Calculated properties

hydroxylated α-Al2O3(0001), with 15.3 bridging OH per nm², Ni atom (in C3NiO3; bonded to 3 C, and to O of the surface) of the adsorbed product of the step Ni(CO)4 → Ni(CO)3* + CO, coverage 0.73 per nm² / PBEsol ΔSCF on r2SCAN+rVV10 geometries (remark: its lab check passed, but had no case like this; its calibration, in a metal, may not carry over; the product may have lower forms; less sure for a transition metal in a compound) / Ni 2p3/2 binding energy (referenced to the vacuum level of the adsorbate-free surface, calibrated to one measured line): 859.22 eV